According to r2SCAN ΔSCF on r2SCAN+rVV10 geometries, a Cl atom (bonded to Ti, and to 2 Hf of the surface) of intact adsorbed TiCl4 on amorphous HfO2 surface with F at an areal density of 6.7 atoms/nm² (at a coverage of 0.84/nm²) (remark: not checked against measurements; one small patch, and a learned potential made the glass; the surface is metastable, as it has a lower form; a bond of the surface opens) has a chemical shift ΔE_b of the chlorine 2p3/2 binding energy relative to chlorine bonded to titanium in TiCl4 vapour of -1.37 eV, a Cl 2p3/2 CLS in the initial-state approximation, relative to Cl bonded to Ti in isolated TiCl4 molecules of -0.15 eV and a Cl 2p3/2 core-level shift minus its initial-state part, relative to Cl bonded to Ti in gas-phase TiCl4 of -1.22 eV. According to rev-vdW-DF2, the band of the C-O stretch of O bonded to C and two W (one mode per cell) at the reacting site after the step Ru(dmbd)(CO)3 → Ru(dmbd)(CO)2* + CO* (dmbd = 2,3-dimethylbutadiene) on W(110) with no preadsorbed species (in-plane cell area of 1.1 nm²) (remark: such values missed their lab check in r2SCAN+rVV10; the product may have lower forms) has a harmonic wavenumber of 1046 cm-1. According to DFT (r2SCAN), SiGe:Mn (F-43m, N_Mn = 7.3×10²⁰ cm⁻³, 3.12% of Si sites) (atomically ordered alloy, neutral dopants on a regular lattice, r2SCAN cell of the dopant-free crystal, SOC off) (remark: not checked against measurements) has a calculated undoped band-gap energy E_g0 of 0.774 eV. At the ωB97M-V//r2SCAN+rVV10 level, SiMe3Cl adsorbed on GaAs(110), with one OH on each top Ga and one H on each top As (coverage 0.74 per nm², reacted: split into SiC3H9 (on O) and Cl (on Ga), 1 Si-Cl bond opened) (remark: not checked against measurements; the surface is metastable, as it has a lower form; other products may be lower) shows a reaction energy for chemisorption from the gas, with reaction at the surface (negative = exothermic) of -1.53 eV. At the rev-vdW-DF2 with spin-orbit coupling level, a bilayer of GaSe-type Ga2SSe (Se-Ga-Ga-S from the bottom) on ZrS2 in AbC AbbA stacking (stacking sequence read from the bottom up, capital letters denote anions, lattice-matched by strain) (remark: not checked against measurements) shows an E_VBM − E_vac (top-side vacuum, k at 0.21 of Γ→K) of -6.220 eV, a fraction of the VBM state localized on layer 1 from the bottom of 12 %, a fraction of the VBM state localized on layer 2 from the bottom of 88 %, an E_CBM at M w.r.t. the vacuum above the top surface of -5.638 eV, a layer-resolved CBM weight (layer 1, numbered bottom to top) of 99 % and a layer-resolved CBM weight (layer 2, numbered bottom to top) of 1 %. According to DFT (r2SCAN), Si_B-O_N in h-BN (experimental lattice constants, q = 0) has a mean Bader charge on 2 B atoms at 3.6 Å from the defect centre of 2.22 e. According to r2SCAN-D4//ωB97X-D3(BJ), the reactant complex of the gas-phase abstraction Rh(Me-amd)(CO)2 + NH2 → Rh(CH3NC(CH3)NCH2)(CO)2 + NH3 (doublet; Me-amd: N,N'-dimethylacetamidinate) (remark: not checked against measurements) has an enthalpy minus the summed enthalpies of the isolated reactants, all at 298 K of -40.0 kJ mol⁻¹. According to r2SCAN+rVV10, SiH2Cl2 adsorbed on the clean InAs(110) surface (not dissociated, surface concentration 0.64E14 cm-2) (remark: at best metastable, as a reacted form is lower in r2SCAN+rVV10) has a Q_Bader(adsorbate), net of -0.01 e and an adsorption-induced vacuum level shift of -0.47 eV. According to LAK on r2SCAN geometries, a Zn atom (bonded to 4 O; 3.81 Å from the defect) at an O vacancy holding one H (charge +1; as H on metal; the missing O was bonded to 3 Ga; nearest metals Ga at 1.9 Å, Ga at 2.4 Å, Ga at 2.8 Å, Zn at 2.9 Å and Zn at 3.4 Å) in gallium zinc oxide (amorphous, 1 Ga per 1 Zn) (remark: such values missed their lab check; a learned potential made the glass) has a ⁶⁷Zn C_Q of -30.4 MHz. According to DFT (r2SCAN), Zr_Y-Si_Y in C-type Y2O3 (q = 0, point group C1) has a mean Si–O distance (defect Si to 3 O neighbours) of 1.702 Å and a total spin magnetic moment of 0 Bohr magnetons. At the DFT (PBEsol) level, a 4-atom Pd cluster on bare cubic TaN(100), distorted (lowest heaped or upright form) (remark: a soft, vacancy-free slab, unlike the real crystal) shows a shortest Pd-Pd bond length in the cluster of 2.55 Å, a distance to the nearest surface N atom of 2.03 Å, a q_B(cluster) of -0.90 e, a Hirshfeld net spin population N↑ − N↓ of the cluster of 0.0 Bohr magnetons and an E_adh, frozen free-cluster reference (positive = bound) of 7.76 eV. According to DFT (r2SCAN), Ir diffusion along the (10-11)[1-210] symmetric tilt grain boundary in hcp Ru (remark: this method missed its lab check) has an activation energy for diffusion along [1-210] (including any defect formation energy) of 3.85 eV, an activation energy for diffusion along [10-1-2] (including any defect formation energy) of 4.60 eV, a minimum activation energy over directions, referenced to bulk diffusion of -1.54 eV and a segregation-corrected activation energy difference, Q_gb + E_seg − Q_bulk (easiest direction) of -1.54 eV.